Formula & Symmetry & Theory & Result \\
\hline
Sc8FeGa2 & C2/m & r2SCAN meta-GGA & gallium 4p occupation number per atom 3.0; normalized first moment of the occupied Ga 4p projected density of states about EF -2.05 eV \\
Al2 B24 C1 & Pnn2, orthorhombic & r2SCAN meta-GGA & aluminum 3p occupation number per atom 1.2; boron 2p occupation number per atom 2.3; normalized first moment of the occupied B 2p projected density of states about EF -7.51 eV; carbon 2p occupation number per atom 3.4; normalized first moment of the occupied C 2p projected density of states about EF -6.91 eV \\
Ra2 S3 Sr1 & P-3m1, trigonal & r²SCAN+rVV10 & sulfur 3p occupation number per atom 5.5; centroid of the occupied S 3p PDOS (E_VBM = 0) -0.77 eV \\
Ba1 F4 Ni1 & Cmc21, orthorhombic & r²SCAN+U & barium 5p occupation number per atom 5.9; centroid of the occupied Ba 5p PDOS (E_VBM = 0) -9.55 eV; nickel 3d occupation number per atom 8.1; centroid of the occupied Ni 3d PDOS (E_VBM = 0) -1.62 eV; fluorine 2p occupation number per atom 5.8; centroid of the occupied F 2p PDOS (E_VBM = 0) -2.58 eV \\
K1 Pu1 Te3 Zn1 & Cmcm, orthorhombic & r²SCAN+rVV10 & potassium 3p occupation number per atom 6.0; centroid of the occupied K 3p PDOS (E_VBM = 0) -14.40 eV; zinc 3d occupation number per atom 10; centroid of the occupied Zn 3d PDOS (E_VBM = 0) -7.38 eV; plutonium 6d occupation number per atom 2.2; plutonium 5f occupation number per atom 5.4 \\
Cu1 Ga4 Pd2 Sr1 & R-3m, rhombohedral & r2SCAN meta-GGA & gallium 4p occupation number per atom 2.3; normalized first moment of the occupied Ga 4p projected density of states about EF -3.37 eV \\
Li3ScTi2Se6 & C2/m & r2SCAN meta-GGA & scandium 3d occupation number per atom 1.7; titanium 3d occupation number per atom 2.7; normalized first moment of the occupied Ti 3d projected density of states about EF -2.62 eV; selenium 4p occupation number per atom 4.9; normalized first moment of the occupied Se 4p projected density of states about EF -3.55 eV \\
C1 Fe1 Ru2 Sc1 & P4/mmm, tetragonal & r2SCAN meta-GGA & carbon 2p occupation number per atom 3.3; normalized first moment of the occupied C 2p projected density of states about EF -5.61 eV \\
Ac1 O6 Sb1 Sn1 & P-31c, trigonal & r2SCAN meta-GGA & actinium 6d occupation number per atom 0.9; centroid of the occupied Ac 6d PDOS (E_VBM = 0) -2.21 eV; actinium 5f occupation number per atom 0.4; centroid of the occupied Ac 5f PDOS (E_VBM = 0) -1.69 eV; tin 5s occupation number per atom 0.6; centroid of the occupied Sn 5s PDOS (E_VBM = 0) -5.67 eV \\
C13H10ClFO3S2 & P-1, triclinic & r²SCAN+rVV10 & sulfur 3p occupation number per atom 3.8; centroid of the occupied S 3p PDOS (E_VBM = 0) -3.31 eV; chlorine 3p occupation number per atom 5.0; centroid of the occupied Cl 3p PDOS (E_VBM = 0) -3.48 eV; fluorine 2p occupation number per atom 5.2; centroid of the occupied F 2p PDOS (E_VBM = 0) -6.26 eV \\
KAgBr6 & P-1 & r²SCAN+rVV10 & potassium 3p occupation number per atom 6.0; centroid of the occupied K 3p PDOS (E_VBM = 0) -12.83 eV; silver 4d occupation number per atom 9.8; centroid of the occupied Ag 4d PDOS (E_VBM = 0) -2.64 eV; bromine 4p occupation number per atom 5.2; centroid of the occupied Br 4p PDOS (E_VBM = 0) -2.30 eV \\
MnGa4O8 & C2/m & r²SCAN+U & manganese 3d occupation number per atom 4.7; centroid of the occupied Mn 3d PDOS (E_VBM = 0) -3.78 eV; gallium 4s occupation number per atom 0.5; centroid of the occupied Ga 4s PDOS (E_VBM = 0) -5.85 eV; gallium 4p occupation number per atom 0.7; centroid of the occupied Ga 4p PDOS (E_VBM = 0) -3.66 eV \\
Er3 Ge13 Ir4 & Pm-3n, cubic & r2SCAN meta-GGA & erbium 5d occupation number per atom 2.2; normalized first moment of the occupied Er 5d projected density of states about EF -3.78 eV; iridium 5d occupation number per atom 8.0; normalized first moment of the occupied Ir 5d projected density of states about EF -3.78 eV; germanium 4s occupation number per atom 1.5; normalized first moment of the occupied Ge 4s projected density of states about EF -8.74 eV \\
F6 Ga2 Mn1 & C2/c, monoclinic & r²SCAN+U & manganese 3d occupation number per atom 5.1; centroid of the occupied Mn 3d PDOS (E_VBM = 0) -1.45 eV; gallium 4s occupation number per atom 0.7; centroid of the occupied Ga 4s PDOS (E_VBM = 0) -4.93 eV; gallium 4p occupation number per atom 0.9; centroid of the occupied Ga 4p PDOS (E_VBM = 0) -3.75 eV \\
Sr2PuCl8 & C2/m & r²SCAN+U & plutonium 6d occupation number per atom 2.2; plutonium 5f occupation number per atom 4.8; centroid of the occupied Pu 5f PDOS (E_VBM = 0) -1.80 eV; chlorine 3p occupation number per atom 5.5; centroid of the occupied Cl 3p PDOS (E_VBM = 0) -1.37 eV \\
V5Ru6Ga & Cmmm & r2SCAN meta-GGA & gallium 4p occupation number per atom 2.4; normalized first moment of the occupied Ga 4p projected density of states about EF -4.22 eV \\
ordered Rb0.75K0.25TlCl2 & R-3m, rhombohedral & r²SCAN+rVV10 & thallium 6p occupation number per atom 0.7; chlorine 3p occupation number per atom 5.6; centroid of the occupied Cl 3p PDOS (E_VBM = 0) -1.43 eV \\
Ba2 Ge1 Po2 S2 & P21/m, monoclinic & r²SCAN+rVV10 & barium 5p occupation number per atom 6.0; centroid of the occupied Ba 5p PDOS (E_VBM = 0) -13.16 eV; germanium 4s occupation number per atom 1.3; centroid of the occupied Ge 4s PDOS (E_VBM = 0) -9.59 eV; germanium 4p occupation number per atom 2.4; polonium 6p occupation number per atom 4.7 \\
Bi1 O8 Rb1 Se2 & R-3, rhombohedral & r2SCAN meta-GGA & selenium 4p occupation number per atom 1.4; centroid of the occupied Se 4p PDOS (E_VBM = 0) -5.41 eV; oxygen 2p occupation number per atom 4.9; centroid of the occupied O 2p PDOS (E_VBM = 0) -2.40 eV \\
In1 La1 S3 & P21/m, monoclinic & r2SCAN meta-GGA & lanthanum 5d occupation number per atom 1.7; lanthanum 4f occupation number per atom 0.2; centroid of the occupied La 4f PDOS (E_VBM = 0) -1.39 eV; indium 5s occupation number per atom 0.9; centroid of the occupied In 5s PDOS (E_VBM = 0) -6.08 eV; indium 5p occupation number per atom 1.5 \\
As1 Nb2 Ta1 & I-4, tetragonal & r2SCAN meta-GGA & tantalum 5d occupation number per atom 4.0; normalized first moment of the occupied Ta 5d projected density of states about EF -2.31 eV; niobium 4d occupation number per atom 4.3; normalized first moment of the occupied Nb 4d projected density of states about EF -2.27 eV; arsenic 4s occupation number per atom 1.4; normalized first moment of the occupied As 4s projected density of states about EF -12.68 eV \\
Co3Pt2Ga8 & Cmmm & r2SCAN meta-GGA & gallium 4p occupation number per atom 2.1; normalized first moment of the occupied Ga 4p projected density of states about EF -4.16 eV \\
Pb4SnPoS4 & R3m & r²SCAN+rVV10 & polonium 6p occupation number per atom 4.3; centroid of the occupied Po 6p PDOS (E_VBM = 0) -2.21 eV; sulfur 3p occupation number per atom 4.7; centroid of the occupied S 3p PDOS (E_VBM = 0) -2.98 eV \\
Al3 Fe2 La1 & Cmcm, orthorhombic & r2SCAN meta-GGA & aluminum 3p occupation number per atom 2.3; normalized first moment of the occupied Al 3p projected density of states about EF -2.88 eV \\